Na2HgSnSe3S (P1) was studied in DD-RSH-CAM, where its computed band gap equals 2.67 eV.
ordered Rb0.5K0.5AuSe0.5S0.5 (Amm2) was studied in HSE06, where its computed band gap equals 2.84 eV.
Tl2ZnSiTe4 (I-42m) was studied in r2SCAN, where its computed band gap equals 0.85 eV.
Within LDA, RuGe2 (C2/m) is found to have a computed band gap of 0.00 eV.